Computed values

[r²SCAN] tetragonal Lu2InH2 (space group I4/mmm, #139): volume = 16.0 Å³ per atom
[PBEsol, quasi-harmonic to first order] BaOs4Sb12 (space group Im-3): mean linear thermal expansion from 300 to 1000 K by PBEsol = 8.3 10⁻⁶/K, mean linear thermal expansion at 300 K by PBEsol = 8.0 10⁻⁶/K, mean Grüneisen parameter at 300 K by PBEsol = 1.51, thermal pressure coefficient at 300 K by PBEsol = 2.55 MPa/K